First-principles data

With PET-OMAD-S (machine-learned potential), we obtain for Mg4GeS5 [I4, #79] a formation enthalpy of -1.24 eV/atom.
Calculations on ordered Cd0.25Zn0.75Se0.75Te0.25 [R3m, #160] with PBEsol+D3(BJ) yield a formation enthalpy of -0.48 eV/atom.
Calculations on ordered Ge0.3Si0.7 [I-4m2, #119] with MACE-MPA-0 (machine-learned potential) yield a formation enthalpy of 0.01 eV/atom.
With r²SCAN, we obtain for HfTiCN [I41md, #109] a formation enthalpy of -1.52 eV/atom.
Calculations on Zn3PI3 [Pm, #6] with MS-PBEl (remark: doubtful: it includes the strain energy of another functional's geometry) yield a formation enthalpy of -0.42 eV/atom.
Calculations on YVO4 [I41/amd, #141] with revTPSS (remark: doubtful: it includes the strain energy of another functional's geometry) yield a formation enthalpy of -2.96 eV/atom.
Calculations on SnZr2S3Se3 [P3m1, #156] with optB88-vdW (remark: doubtful: it includes the strain energy of another functional's geometry) yield a formation enthalpy of -1.19 eV/atom.
Calculations on TlAsTe2 [R3m, #160] with GGA-PBEsol yield a formation enthalpy of -0.10 eV/atom.